DFT results

Formula & System & Functional & Remark & Log10 of the uptake rate on Mo(110) over that on SiO2 (250 °C) \\
\hline
bare Mo(110) versus amorphous SiO2 with 4.1 OH per nm² & initial uptake of MoO2Br2 after the inhibitor (dimethylamino)trimethylsilane (100 Pa; a layer with a one-molecule gap in each cell wherever it stays), precursor at 10 Pa & transition-state theory on rev-vdW-DF2//r2SCAN+rVV10 (no better than guessing on published processes) & this method missed its lab check on sticking probabilities; first steps on ideal surfaces, not a film's selectivity; one patch of a glass that a learned potential made; the slab has a lower form; this approach missed its lab check on selectivity; uptake on Mo(110) may be too high & 8.0 \\